| compound | space group | case | method | remark | substitution energy [eV] |
|---|---|---|---|---|---|
| ZnTiSiO5 | Cc | In substituting for Zn, 1 in 4 | PBEsol | - | 1.1 |
| RbAlPH | P63mc | Sn substituting for P, 1 in 18 | r²SCAN+rVV10 | - | 2.7 |
| rubidium chromium hydride Rb2CrH5 | #123 | Ni atom occupying a Cr lattice site (NiCr), substitution level 1/4 | LDA | not the ground state | -1.4 |
| barium strontium sulfide BaSr2S3 | #71 | Lu atom occupying a Sr lattice site (LuSr), substitution level 1/10 | r²SCAN+SOC | doubtful: it includes the strain energy of another functional's geometry | 1.2 |